Simulation summary

Compound & Symmetry & System & observed & Method & Result \\
\hline
KNaAu2Se2 & Amm2 & - & - & r2SCAN meta-GGA & unit-cell parameter a 6.544 Å; b 6.196 Å; unit-cell parameter c 8.287 Å \\
Y$_{2}$Co$_{12}$P$_{7}$ & P$\bar{6}$ & Y-site La (15-fold site), 1 in 4 & - & r2SCAN meta-GGA & unit-cell parameter a 8.933 Å; unit-cell parameter c 3.653 Å; mean dopant-site bond length (CN = 15) 2.955 Å; ΔV$_{atom}$/V$_{atom}$ 1.244 % \\
ZrS$_{2}$ & P2$_{1}$/m & - & ZrS2 (hexagonal, P-3m1): density 3.87 g/cm³ & HSE06 hybrid DFT & unit-cell parameter a 5.075 Å; b 3.840 Å; unit-cell parameter c 6.574 Å; ρ 4.237 g/cc; average distance from each atom to its closest neighbor 2.564 Å; cell angle beta (conventional cell) 108.1 ° \\
güggenite (MgCu$_{2}$O$_{3}$) & - & O-site N (5-fold site), 16.7% N & - & DFT (PBEsol) & unit-cell parameter a 3.966 Å; b 9.312 Å; unit-cell parameter c 3.213 Å; mean dopant-site bond length (CN = 5) 2.057 Å; ΔV$_{atom}$/V$_{atom}$ -0.734 % \\